Calculated properties

ferroelectric orthorhombic HfO2, gap: HSE06, wavelength: 589, thickness: 500 by r2SCAN with independent particles and HSE06's gap => electronic permittivity by independent particles 4.38; vs lab value: HfO2 (phase not stated): electronic permittivity 4 (from refractive index squared)
MgSiAsP (space group I212121), gap: HSE06, wavelength: 589, thickness: 500 by r2SCAN+rVV10 with independent particles and HSE06's gap => electronic permittivity by independent particles 8.14
Ca2K3Se8Y3 (space group Pm), gap: HSE06, wavelength: 589, thickness: 500 by r2SCAN+rVV10 with independent particles and HSE06's gap => electronic permittivity by independent particles 5.15
Sb2Sn2Te5 (space group P-3m1), gap: HSE06, wavelength: 589, thickness: 500 by r2SCAN+rVV10 with independent particles and HSE06's gap => electronic permittivity by independent particles 45.51
CrLaO4 (space group I41/amd), gap: own, wavelength: 589, thickness: 500 by r2SCAN with independent particles and r2SCAN's gap => electronic permittivity by independent particles 5.24
Bi3Br2I2Sb (space group Cm), gap: HSE06, wavelength: 589, thickness: 500 by r2SCAN+rVV10 with independent particles and HSE06's gap => electronic permittivity by independent particles 9.54
KAg2BS3 (space group P2/c), gap: HSE06, wavelength: 589, thickness: 500 by r2SCAN+rVV10 with independent particles and HSE06's gap => electronic permittivity by independent particles 5.35
Ag4AsClO4 (space group P21), gap: HSE06, wavelength: 589, thickness: 500 by r2SCAN+rVV10 with independent particles and HSE06's gap => electronic permittivity by independent particles 4.63